Simulation summary

Q: What does PET-OMAD-S (machine-learned potential) give for a (112̄0)-oriented surface of CdGeO₃ (cadmium metagermanate) [R3̄c] (5.3 Å film)?
A: The γ_surf is 0.70 J/m^2.